First-principles data

AgCdY2 in P4/mmm | LDA | calculated band gap: 0.00 eV
cadmium(II) oxide (CdO) in Pnma, on the lattice of HgO | rVV10 | calculated band gap: 0.00 eV; vs experimental value: unstrained CdO (Fm-3m): optical gap 2.3 eV (direct)
CdMg2Se6Zn3 in P3m1 | HSE06 | calculated band gap: 0.73 eV
Al2IrMo5 in P-4m2 | HISS | calculated band gap: 0.00 eV